First-principles data

r²SCAN gives Y3Rh4Zn (P4/mmm) a calculated E$_{gap}$ of 0.00 eV.